Simulation summary

r²SCAN run on LaDyO3 in Ia-3, random alloy finished: average La–O nearest-neighbor distance = 2.43 Å, average Dy–O nearest-neighbor distance = 2.31 Å
RPA+ on r2SCAN's orbitals run on rutile titanium dioxide, O-vacancy-assisted migration of O-site C, q = 0 (remark: The test that the top is a first-order saddle didn't settle; this method missed its lab check) finished: three-dimensional diffusion barrier = 1.51 eV
r2SCAN+rVV10 with HSE06 band edges run on ZnTe (zinc telluride) in P6_3mc, Co dopant on a Zn site, site 2b at 1/3 2/3 0.12 (remark: further charges may be stable) finished: 0–0 transition energy for hole capture starting from charge state -1 = 1.39 eV, relaxation energy for hole capture in charge state -1 = 0.16 eV, average phonon energy ⟨ħω⟩ for hole trapping at a defect of charge -1 = 18 meV, Huang–Rhys factor (lower bound) for hole capture in the -1 charge state = 9.0, classical nonradiative hole-trapping barrier (defect charge -1 before capture) = 2.33 eV, PL band maximum ħω_max for radiative capture of a VBM hole in charge state -1 = 1.22 eV
HSE06 run on polar orthorhombic hafnium oxide in Pca2_1, La dopant on a Hf site next to a Zr dopant on a Hf site finished: complex binding energy (La_Hf^{0} + Zr_Hf^{0} -> (La_Hf-Zr_Hf)^{0}, energy released on pairing) = 0.01 eV, complex binding energy (La_Hf^{-1} + Zr_Hf^{0} -> (La_Hf-Zr_Hf)^{-1}, energy released on pairing) = 0.01 eV